We ran r2SCAN+rVV10 on the etch step HBr(g) → Br (on 1 Al) + H (on 1 O), with the surface's O-Al and O-Al parted (HBr splitting its H-Br bond, starting over Al and O) on amorphous Al2O3 with a surface F coverage of 7.2 nm⁻² (simulation cell of 1.11 nm²) (remark: not checked against measurements; one patch of a glass that a learned potential made; other bonds change too; the surface is metastable, as it has a lower form) and found that its ΔE of the same dissociation, separated reactants to lowest-energy product found, bonding not necessarily as in the equation is -1.55 eV.